Calculated properties

Diffusion of Ta-site Ga via Ta vacancies in theta-tantalum(III) nitride [P-6m2] (path: the lowest for long-range travel within one plane) was studied in r2SCAN (remark: a rival form or path lies close; not checked against measurements), where its migration volume (positive if pressure raises the barrier) equals 4.1 Å³, its slope of the migration barrier with tensile biaxial strain in the (001) plane equals -98 meV/%, its slope of the migration barrier with tensile strain under uniaxial stress along [100] (minimum over orientations) equals -57 meV/% and its slope of the migration barrier with tensile strain under uniaxial stress along [100] (maximum over orientations) equals 9 meV/%.

Diffusion of Al-site Be via Al vacancies in 2H-aluminium nitride (path: the lowest for long-range travel within one plane, charge -4) was studied in PBEsol (remark: the pair may not be bound; a rival form or path lies close; not checked against measurements), where its migration volume (positive if pressure raises the barrier) equals -0.4 Å³, its slope of the migration barrier with tensile biaxial strain in the (001) plane equals -5 meV/%, its slope of the migration barrier with tensile strain under uniaxial stress along [100] (minimum over orientations) equals -60 meV/% and its slope of the migration barrier with tensile strain under uniaxial stress along [100] (maximum over orientations) equals 37 meV/%.

Within r2SCAN, Mn hopping between interstitial positions in wurtzite gallium mononitride [P6<sub>3</sub>mc] (path: the lowest for long-range travel within one plane, charge +2) (remark: a rival form or path lies close; not checked against measurements) is found to have a migration volume (positive if pressure raises the barrier) of 4.5 Å³.

Ru hopping between interstitial positions in diamond-cubic germanium [Fd-3m] (path: the lowest for long-range travel, charge 0) was studied in r2SCAN (remark: this method missed its lab check), where its migration volume (positive if pressure raises the barrier) equals 7.8 Å³, its slope of the migration barrier with tensile biaxial strain in the (001) plane (minimum over orientations) equals -70 meV/%, its slope of the migration barrier with tensile biaxial strain in the (001) plane (maximum over orientations) equals -22 meV/%, its slope of the migration barrier with tensile strain under uniaxial stress along [110] (minimum over orientations) equals -47 meV/% and its slope of the migration barrier with tensile strain under uniaxial stress along [110] (maximum over orientations) equals -6 meV/%.

Within RPBE, C hopping between interstitial positions in bcc molybdenum (path: the lowest for long-range travel) (remark: the same calculation in PBEsol missed its lab check) is found to have a migration volume (positive if pressure raises the barrier) of 1.1 Å³, a slope of the migration barrier with tensile biaxial strain in the (110) plane (minimum over orientations) of -61 meV/%, a slope of the migration barrier with tensile biaxial strain in the (110) plane (maximum over orientations) of 62 meV/%, a slope of the migration barrier with tensile strain under uniaxial stress along [100] (minimum over orientations) of -63 meV/% and a slope of the migration barrier with tensile strain under uniaxial stress along [100] (maximum over orientations) of 99 meV/%.

Within r2SCAN, diffusion of Si-site Ga via Si vacancies in 4H-carborundum [P6<sub>3</sub>mc] (path: the lowest for long-range travel within one plane, charge -1) (remark: a rival form or path lies close; the pair may not be bound; not checked against measurements) is found to have a migration volume (positive if pressure raises the barrier) of 10.8 Å³.

Co migration by the interstitial mechanism in anatase TiO2 [I41/amd] (path: the lowest for long-range travel, charge +3) was studied in r2SCAN (remark: a rival form or path lies close; not checked against measurements), where its migration volume (positive if pressure raises the barrier) equals 1.4 Å³.

P migration by the interstitial mechanism in MgO [Fm-3m] (path: the lowest for long-range travel, charge +3) was studied in HSE06 (remark: a rival form or path lies close; not checked against measurements), where its migration volume (positive if pressure raises the barrier) equals 3.9 Å³, its slope of the migration barrier with tensile biaxial strain in the (001) plane (minimum over orientations) equals -157 meV/%, its slope of the migration barrier with tensile biaxial strain in the (001) plane (maximum over orientations) equals -6 meV/%, its slope of the migration barrier with tensile strain under uniaxial stress along [110] (minimum over orientations) equals -124 meV/% and its slope of the migration barrier with tensile strain under uniaxial stress along [110] (maximum over orientations) equals 55 meV/%.